Calculated properties

Cs2PbF6 (P-3m1) by HSE -> net magnetization 0.00 μB/atom
AgLuTe2 (P3m1) by r²SCAN -> net magnetization 0.00 μB/atom
NaLi(N3)2 (P-1) by r²SCAN -> net magnetization 0.00 μB/atom
La2CdThO6 (R-3m) by HSE -> net magnetization 0.00 μB/atom
Mn2CrF6 (P21/c) by r2SCAN+rVV10 -> net magnetization 0.00 μB/atom
LuMg2AlSe5 (P-3m1) by r²SCAN -> net magnetization 0.00 μB/atom
SbOF (P-421m) by GGA-PBE -> net magnetization 0.00 μB/atom
Ti2RhIrBi2 (I-42d) by r2SCAN+D4 -> net magnetization 0.00 μB/atom
ThTe (P-6m2) by r²SCAN -> net magnetization 0.00 μB/atom
CaCr2As2 (I4/mmm) by r²SCAN -> net magnetization 0.00 μB/atom
CuAlSnS4 (Cmcm) by r²SCAN -> net magnetization 0.00 μB/atom
ThO (Fm-3m) by GGA-PBE -> net magnetization 0.00 μB/atom
Mn2Ir2Al (P4/mmm) by r²SCAN (remark: the magnetic order is undecided) -> net magnetization 0.05 μB/atom
Y3AuI3 (P21/m) by GGA-PBE -> net magnetization 0.00 μB/atom
Rb2NbSCl5 (Cm) by r2SCANh -> net magnetization 0.00 μB/atom
HfNi3B2 (P6/mmm) by r²SCAN -> net magnetization 0.18 μB/atom
anti-Ruddlesden-Popper Ca4P2O by GGA-PBE -> net magnetization 0.00 μB/atom
VBr2Cl (Fddd) by r²SCAN -> net magnetization 0.00 μB/atom
La4BiO4Cl (Cmmm) by r2SCAN+rVV10 -> net magnetization 0.00 μB/atom
RbNa3Pt2C4 (P21/m) by r²SCAN -> net magnetization 0.00 μB/atom
K5Ag3F12 (P-1) by r²SCAN (remark: the magnetic order is undecided) -> net magnetization 0.00 μB/atom
Hf5Sn2Te4S8 (C2/m) by r2SCAN+rVV10 -> net magnetization 0.00 μB/atom
Li5Fe3Si2O10 (P1) by r2SCAN+U -> net magnetization 0.25 μB/atom
MnFeO3 (R-3) by r²SCAN -> net magnetization 0.20 μB/atom